gaseous TaF4(SMe)⁻, doublet, anion of: tetrafluoro(methanethiolato)tantalum
functional: ωB97X-D3(BJ)
largest F-Ta-S angle: 112 degrees

pair of neutral As and Cd atoms in vacuum, lowest electronic state found, relative to the separate atoms
functional: scalar-relativistic r2SCAN
remark: not checked against measurements
interaction energy (1.3 Å apart): 45.22 eV
interaction energy (1.4 Å apart): 29.28 eV
interaction energy (1.5 Å apart): 19.02 eV
interaction energy (1.6 Å apart): 12.30 eV
interaction energy (1.8 Å apart): 4.903 eV
interaction energy (2 Å apart): 1.706 eV

gas-phase reaction CH3CH2OH + Si(NH2)(OSiH3)3 → NH3 + Si(OSiH3)3(OCH2CH3), second reactant: a molecular model of an amino group on oxide; surface modeled: silicon oxynitride
functional: transition-state theory with Eckart tunneling on r2SCAN-D4//ωB97X-D3(BJ)
remark: not checked against measurements
log10 of the rate constant in cm³ molecule⁻¹ s⁻¹ (100 °C, high-pressure limit): -23.9
log10 of the rate constant in cm³ molecule⁻¹ s⁻¹ (200 °C, high-pressure limit): -22.4
log10 of the rate constant in cm³ molecule⁻¹ s⁻¹ (300 °C, high-pressure limit): -21.4
log10 of the rate constant in cm³ molecule⁻¹ s⁻¹ (400 °C, high-pressure limit): -20.7

O atom transfer from adsorbed MoOI3 to the Si-terminated Mo3Si(110) surface, leaving MoI3*
functional: optB88-vdW//rev-vdW-DF2
remark: the same calculation in rev-vdW-DF2 missed its lab check
activation barrier from the adsorbed reactant: 0.72 eV

single rhodium adatom on suspended monolayer ZrS2 (1T polytype) without defects, at the transition state for passing through
functional: r2SCAN+rVV10
distance from the sheet's mid-plane: 0.05 Å
Bader charge of Rh: -0.05 e
Hirshfeld moment of Rh: 0.20 μB
net spin moment: 1 μB
shortest Rh-S distance: 2.38 Å
shortest Rh-Zr distance: 2.50 Å

(100) facet of HfF4, reaction Hf(NMe2)2* + F* + Ga(NMe2)3(g) → Hf(NMe2)3* + GaF(NMe2)2(g) at a top Hf atom (originally bonded to 6 F), 1.52 nm² cell
functional: HSE06-D3(BJ)//r2SCAN+rVV10
remark: not checked against measurements; a state may be metastable
reaction energy of the ligand's uptake: 1.41 eV

gaseous SbH2(OEt)
functional: PBE0-D3(BJ)
Sb-H distance (centre to ligand): 1.724 Å
Sb-O distance (centre to ligand): 1.959 Å
intrinsic atomic orbital charge on the central Sb: 0.72 e
Bader charge on the central Sb: 1.32 e

LiPd in P-6m2
functional: RPBE + Boltzmann transport
remark: the same calculation in r2SCAN missed its lab check
electron mean free path at 295 K, as ρλ over the phonon-limited resistivity (along a): 36.5 nm
electron mean free path at 295 K, as ρλ over the phonon-limited resistivity (along c): 37.4 nm
current-weighted electron mean free path at 295 K (along a): 38.6 nm
current-weighted electron mean free path at 295 K (along c): 41.2 nm

first transition state in the aqueous cleavage of the Si-O bond of Si(OSiH3)2F-OSiH3 (a cluster model of SiO2) by OH⁻ with N(CH3)4⁺, 3 further explicit waters, etchant at 1 mol/L, its parts already together, associative path; at this point: Si-O forms
functional: B3LYP-D4/C-PCM
Si-O distance (bond to the leaving group): 1.601 Å
magnitude of the imaginary frequency: 82 cm-1
Si-O distance (forming bond): 3.518 Å
angle between the forming bond and the bond to the leaving group: 72 degrees

H/Si(100)-(2×1) with H-Si-Si-H dimers, etch step (*Si)2(*SiH)SnH + F2(g) → (*Si)(*SiH)SnHF + *SiF (F2 breaking the Sn-Si back bond; Sn in place of the reacting Si atom), 1.18 nm² cell
functional: rev-vdW-DF2//r2SCAN+rVV10
remark: not checked against measurements
reaction energy (from the separated reactants to the product): -5.97 eV

In-Ga-Zn oxide (amorphous, 3:2:1 metal atomic ratio), 14 O atoms (those within 4 Å of the defect) at an O vacancy holding one H (charge +1; as H on metal; the missing O was bonded to 2 In and 2 Ga; nearest metals In at 2.0 Å, Ga at 2.3 Å, In at 2.3 Å, Ga at 2.4 Å and In at 2.9 Å)
functional: r2SCAN meta-GGA
remark: not checked against measurements; a learned potential made the glass; without the cell's charged background, about 0.2 eV higher per unit of positive charge
mean initial-state O 1s binding-energy shift (relative to the same atoms without the defect): 0.19 eV

pristine surface of amorphous InGaZnO4, O atom (bonded to C; one of 5 alike) of intact adsorbed W(CO)6, coverage 0.86 per nm²
functional: HSE06 ΔSCF on r2SCAN+rVV10 geometries
remark: its lab check passed, but had no case like this; one small patch, and a learned potential made the glass; a bond of the surface opens
core-level O 1s binding energy (from the vacuum level of the adsorbate-free surface, calibrated to one measured line): 539.23 eV
core-level O 1s binding-energy shift (relative to the substrate's own line): 3.18 eV

tantalum in Im-3m, silicon diffusion by exchange with a vacancy, on Ta's site, paired with a vacancy of Ta
functional: r2SCAN meta-GGA
remark: not checked against measurements
migration barrier (in all three dimensions): 0.94 eV
top of the highest hop in which the guest moves (above the lowest guest-vacancy pair): 0.87 eV
solute-vacancy binding energy (positive if they attract): 0.59 eV

gaseous CoCp(CO)(N2)⁺, cation of: carbonyl(cyclopentadienyl)(dinitrogen)cobalt
functional: ωB97M-V//ωB97X-D3(BJ)
ground-state spin multiplicity: 2

C2/m β-Ga2O3 with 8.33% Mo-for-Ga substitution (3.2×10²¹ dopants per cm³), periodic array of neutral dopants, site beside 6 O, at the undoped r2SCAN lattice, no spin-orbit coupling
functional: HSE06 on r2SCAN geometries
remark: not checked against measurements
magnetic moment per dopant: 3 μB
magnetic moment on Mo: 2.55 μB
magnetic moment on Mo's neighbors: 0.09 μB

gas-phase ion-pair formation e⁻ + GeCl(OMe) → GeCl⁺ + OCH3⁻ + e⁻
functional: ωB97M-V//ωB97X-D3(BJ)
remark: not checked against measurements
thermochemical threshold energy at 0 K: 9.72 eV